DFT results

formula & system & method & remark & E$_{B}$(Al 2p3/2) − E$_{B}$(substrate Al 2p3/2) [eV] \\
\hline
clean (0001) face of Al$_{2}$O$_{3}$ in the alpha phase & surface Al atom (bonded to 5 O; 0.7 Å below the adsorbate-free surface's top heavy atom) beside intact adsorbed MgCp2, coverage = 0.73/nm2 & HSE06 ΔSCF on r2SCAN+rVV10 geometries & its lab check passed, but had no case like this; partly dissociated, with a bond stretched by over 18% & -0.14 \\